{"compound": "wurtzite Al0.67Sc0.33N with 4.17% Zn on the cation sublattice and 4.17% O on the anion sublattice", "system": "cell and ions relaxed to zero stress, single Al30Sc16Zn2N46O2 SQS cell", "method": "DFT-HSE06", "remark": "this method missed its lab check", "calculated bandgap energy (counting any defect levels) [eV]": 4.3}
{"compound": "Si-I", "system": "B_Si-Mn_i pair, charge 0, spin 2, about Cs symmetry, nucleus: Mn with 1 B at 2.25 Å and 9 Si at 2.41 to 2.81 Å, part of the defect and with the most spin", "method": "r2SCAN on HSE06 geometries", "Voronoi spin population of the atom [electrons]": 3.459}
{"compound": "As incorporated on the Si sublattice where Si-terminated CoSi2(111) meets Ti(0001) in a coincidence lattice", "system": "area per solute 0.86 nm², surface cell ratio 7:12, relative rotation 10.9°, residual Ti strain -2.2% / -2.2%", "method": "DFT-r2SCAN", "remark": "not checked against measurements; an idealized interface, with no sites tried inside the Ti; the partner has distorted; the fracture surfaces are metastable; the host has moments that may be an artifact; the interface was relaxed in a higher electronic state; the conductor would break within itself first", "fracture-surface segregation energy of a substitutional solute relative to bulk CoSi2, solute on the CoSi2 side (negative if bound) [eV]": -1.47}
{"compound": "SiH(NMe2)3 adsorbed on Ge(100)-(2×1), with one Cl on each dimer atom", "system": "intact molecule, surface coverage 0.78 nm^-2", "method": "r2SCAN+rVV10", "remark": "the gap nearly closes, so it's sensitive to the cell and method", "E_def,surf [eV]": 0.01, "adsorbate distortion energy [eV]": 0.03, "interaction energy (E_int) of the distorted fragments, adsorbate and surface [eV]": -0.54, "adsorption energy contribution from nonlocal vdW correlation [eV]": -0.37}
{"compound": "hexagonal Zr5Pb3Sn", "space_group": "P6_3/mcm, hexagonal", "system": "relaxed using the r2SCAN functional", "method": "r2SCAN + Boltzmann transport with a constant mean free path", "remark": "not checked against measurements", "transverse ordinary magnetoresistance Δρ/ρ_0 (three-axis mean, B × mean free path = 100 T·nm) [%]": 4.7, "transverse ordinary magnetoresistance Δρ/ρ_0 (three-axis mean, B × mean free path = 1000 T·nm) [%]": 88, "orbital LMR at B × MFP = 100 T nm (mean of three axes) [%]": 2.0, "orbital LMR at B × MFP = 1000 T nm (mean of three axes) [%]": 25}
{"compound": "transition state of the gas-phase reaction Hf(CH3O)3Cp + C6H5OH → Hf(OC6H5)(CH3O)3 + CpH", "system": "singlet path; second reactant: a molecular model of a phenolic hydroxyl; surface modeled: an oxidised carbon mask, or a resist", "method": "ωB97X-D3(BJ)", "r_Hf–C (breaking bond) [Å]": 2.67, "Mayer bond index of the breaking Hf···C bond": 0.57, "r_H–O (breaking bond) [Å]": 1.32, "Mayer bond index of the breaking H···O bond": 0.30, "length of the forming Hf–O bond [Å]": 2.14, "Mayer's bond order for the nascent hafnium-oxygen bond": 0.52}
{"compound": "monoclinic YAl3N4", "space_group": "Cm, monoclinic", "system": "Co_Y center, alloy with an ordered atomic arrangement", "method": "DFT-r2SCAN", "net atomic charge of Co from Bader analysis, defect charge state +2 [e]": 1.25, "net atomic charge of Co from Bader analysis, defect charge state 0 [e]": 1.27, "net atomic charge of Co from Bader analysis, defect charge state -1 [e]": 1.05}
{"compound": "gas-phase reaction AlCl2(NHEt) → AlCl2(NH2) + C2H4", "method": "CCSD(T)//PBE0-D3(BJ)", "remark": "not checked against measurements", "ΔH‡_298K for a single step [kJ mol⁻¹]": 320.5}
{"compound": "an O vacancy with added H near the interface of amorphous Al2O3 on bixbyite In2O3(001)", "system": "7.3 Å into the bixbyite In2O3 from interface 1", "method": "TASK", "remark": "one site in one model; a metastable level in HSE06; the passivant doesn't stay bonded at the defect; the same calculation in HSE06 missed its lab check", "E_V-referenced ε(+2/+1) of bixbyite In2O3 [eV]": 0.48}
{"compound": "amorphous In-Ga oxide (In:Ga = 1:5)", "system": "O atom (neighbours Ga at 1.89 Å (which has 5 O), In at 2.11 Å (6 O), In at 2.14 Å (5 O); 2.81 Å from the defect) at an O vacancy holding one H (charge -1; as H on metal; the missing O was bonded to 1 In and 2 Ga; nearest metals Ga at 1.9 Å, In at 2.0 Å, Ga at 2.4 Å, Ga at 3.4 Å and Ga at 3.6 Å)", "method": "HSE06 ΔSCF on r2SCAN geometries", "remark": "not checked against measurements; a learned potential made the glass; metals trap two of the electrons, and in HSE06 such forms are almost never as stable as charge +1; without the cell's charged background, about 0.2 eV higher per unit of positive charge", "O 1s BE shift vs. mean O BE of the defect-free film [eV]": -0.81}
{"compound": "BaTiO3 perovskite (2 Al_Ti + 1 O vacancy per 8 f.u.)", "system": "lowest arrangement found, stress-free, space group P4mm, pseudocubic axes a ≤ b ≤ c, single domain at 0 K and fixed strain", "method": "r2SCAN+rVV10 with PBEsol's Born charges and ε∞", "remark": "this method missed its lab check; the cell is polar, so this may be a frozen ferroelectric's response", "Tr(ε_static)/3": 102, "static ε_r (E ∥ a)": 141, "static relative permittivity along the b axis": 141, "static dielectric constant along c": 22.4}
{"compound": "gaseous WCp(NO)⁺", "system": "doublet, cation of: (cyclopentadienyl)(nitrosyl)tungsten", "method": "B2GP-PLYP-D3(BJ)//ωB97X-D3(BJ)", "electronic energy of the sextet relative to the doublet [eV]": 0.37, "ΔE_el(doublet → quartet) [eV]": 0.53}
{"compound": "I elimination from adsorbed cyclo[CH(SiI3)CHCHCHCH] to adsorbed cyclo[CH(SiI2)CHCHCHCH] plus adsorbed I on the Si-terminated NiSi2(111) surface", "method": "optB88-vdW//rev-vdW-DF2", "remark": "not checked against measurements", "surface reaction energy ΔE, each adsorbate in its own cell [eV]": -1.00}
{"compound": "gadolinium-doped Hf0.5Zr0.5O2, monoclinic P21/c polymorph, 6.25% cation-site substitution, 1.56% of O sites vacant as compensation", "system": "film constrained in plane to the (001) net of the polar phase, biaxially strained by -2%, own lowest-energy orientation, alloy modeled by one Hf15Zr15Gd2O63 SQS", "method": "DFT-r2SCAN", "remark": "not checked against measurements; 4f levels left out", "calculated bandgap energy (counting any defect levels) [eV]": 4.3}
{"compound": "an O vacancy holding two H in amorphous In-Ga-Zn oxide (In:Ga:Zn = 2:1:3)", "system": "mean over sites", "method": "DD-PBE0 + transition-state theory with r2SCAN prefactors", "remark": "a learned potential made the glass; not checked against measurements; a larger cell would probably lower r2SCAN's barrier at some sites", "log10 of the rate per second for two H on metal sites converting to one H on metal and a hydroxyl, lowest-barrier path, charge 0, at 100 °C": -1.0, "log10 of the rate per second for two H on metal sites converting to one H on metal and a hydroxyl, lowest-barrier path, charge 0, at 250 °C": 3.0, "log10 of the rate per second for two H on metal sites converting to one H on metal and a hydroxyl, lowest-barrier path, charge 0, at 400 °C": 5.3}
{"compound": "Si–O bond cleavage in SiF3-OSiH3 (a cluster model of SiO2) by H3PO4 together with H3O⁺ in aqueous solution", "system": "3 additional explicit water molecules, 1 M preassociated etchant, associative pathway", "method": "r2SCAN-D4/SMD//B3LYP-D4", "remark": "this method missed its lab check; no saddle was found, so a constrained structure stands in for it", "ΔG(separated reactants → Si-O cleavage TS3) at 25 °C [kJ mol⁻¹]": 45.0}